At the PBEsol level, a free-standing 2D crystal of B8C4Te3Se (remark: doubtful: the cell and its end members may not have kept one structure) shows a ΔE_mix vs. isostructural 2D B2CTe and 2D B2CSe of 8.933 meV atom⁻¹.